First-principles data

With r2SCAN and r2SCAN+rVV10, we obtain for SnGeO3 (R-3) a highest polar LO phonon frequency of 730 1/cm.
Calculations on K3SbO3 (P2_13) with r²SCAN yield a highest polar LO phonon frequency of 683 1/cm.
Calculations on FeAlTiO5 (Cmc2_1) with r2SCAN+U and HSE06 yield a highest polar LO phonon frequency of 894 1/cm.
With r²SCAN, we obtain for BaDy2PdO5 (P4/mbm) a highest polar LO phonon frequency of 711 1/cm.
Calculations on Gd3AuO6 (P-1) with r2SCAN and HSE06 yield a highest polar LO phonon frequency of 675 1/cm.
Calculations on double perovskite Ba2ScNbO6 (Fm-3m) with r²SCAN yield a highest polar LO phonon frequency of 698 1/cm.
With r2SCAN and PBEsol+U, we obtain for AgCrSnS3 (Cmcm) a highest polar LO phonon frequency of 357 1/cm.
Calculations on RhPS (P2_13) with r²SCAN yield a highest polar LO phonon frequency of 473 1/cm.
With r2SCAN+rVV10 and HSE06, we obtain for TlCu(CO3)(OH) (P63/m) a highest polar LO phonon frequency of 3765 1/cm.
Calculations on CdSiN2 (Pna2_1) with r²SCAN yield a highest polar LO phonon frequency of 1018 1/cm.
With r²SCAN, we obtain for Ta9VO25 (I-4) a highest polar LO phonon frequency of 1023 1/cm.
Calculations on Rb3Er(PO4)2 (P-3m1) with r²SCAN (remark: has imaginary modes) yield a highest polar LO phonon frequency of 1165 1/cm.
With r2SCAN and r2SCAN+rVV10, we obtain for Mg2ZnTe3 (Cc) a highest polar LO phonon frequency of 286 1/cm.
With r²SCAN, we obtain for LiAlMo2O8 (P-1) a highest polar LO phonon frequency of 1031 1/cm.
Calculations on monoclinic FeC2O4·2H2O with r2SCAN+U+rVV10 and HSE06 yield a highest polar LO phonon frequency of 3522 1/cm.
With r²SCAN, we obtain for Zn2SiF8 (C2/m) a highest polar LO phonon frequency of 834 1/cm.
Calculations on AgCrHfSe4 (Imma) with r2SCAN and PBEsol+U yield a highest polar LO phonon frequency of 265 1/cm.
With r2SCAN+U and HSE06, we obtain for manganese dihydrogen pyrophosphate (C2/c) a highest polar LO phonon frequency of 2963 1/cm.
Calculations on barium phosphinate (Ccce) with r2SCAN and r2SCAN+rVV10 yield a highest polar LO phonon frequency of 2429 1/cm.
Calculations on Sr2CoMoO6 (P-1) with r2SCAN+U and HSE06 yield a highest polar LO phonon frequency of 763 1/cm.
With r2SCAN and HSE06, we obtain for FeTh2Se5 (C2/c) a highest polar LO phonon frequency of 228 1/cm.
With r2SCAN and r2SCAN+rVV10, we obtain for TlTmS2 (R-3m) a highest polar LO phonon frequency of 296 1/cm.
Calculations on Sr3CaGe2 (Ibam) with r²SCAN yield a highest polar LO phonon frequency of 207 1/cm.
With r2SCAN+U and HSE06, we obtain for Cr3BO6 (Pnma) a highest polar LO phonon frequency of 1110 1/cm.